triclinic CdHg$_{7}$S$_{3}$Te$_{5}$ in P1, point defect V$_{S}^{×}$ (site 2 of 3), 32-atom cell by TM → calculated widest DOS gap near the Fermi level E$_{F}$ 0.494 eV, calculated gap between the highest occupied and lowest unoccupied levels 0.494 eV
tetragonal Au$_{6}$AgIn$_{2}$(100) slab in P4$_{2}$/mnm, 4.4 Å film by HSE06 hybrid DFT → calculated E$_{gap}$ 0.00 eV
hexagonal LaHg$_{2}$(11$\bar{2}$0) slab in P6/mmm, 7.5 Å film by rev-vdW-DF2 → electronic density of states near the Fermi level (within about 0.2 eV) 1.095 states/eV per atom
tetragonal CuGa$_{2}$Te$_{4}$ in P$\bar{4}$2m by r2SCAN meta-GGA → unit-cell edge length a 5.755 Å, lattice parameter c 6.243 Å
Mg2SiO4 in Cmc21, C substituting for O (site 1 of 4), 1 in 24 by AM05 → calculated widest DOS gap near the Fermi level E$_{F}$ 3.033 eV, calculated gap between the highest occupied and lowest unoccupied levels 1.156 eV; vs experimental value: undoped Mg2SiO4 (forsterite, Pnma): optical gap 7.5 eV (single crystal, onset of absorption, possibly excitonic, band gap may be higher, optical transmission)
GeTe, point defect V$_{Ge}^{×}$ in a sheet, 32-atom cell, Te-rich by PET-OMAD-S (machine-learned potential) → energy of formation 0.67 eV
tetragonal MnFe$_{2}$ZnN in P4/mmm, point defect Fe$_{Zn}^{×}$, 30-atom cell, from the pure elements by HSE06 hybrid DFT (remark: doubtful: it includes the strain energy of another functional's geometry) → energy of formation 0.00 eV
orthorhombic MoPd$_{2}$(100) slab in Cmcm, 4.1 Å film by vdW-DF3-opt1 → electronic density of states near the Fermi level (within about 0.2 eV) 1.476 states/eV per atom